According to DFT-PBEsol, cubic Pd2Si in Fm-3m (remark: doubtful: the average over energy may be far from the value at the Fermi level itself, and can even change the other way) has a density of electronic states g(E) within roughly 0.4 eV on either side of the Fermi level of 0.442 states/eV per atom.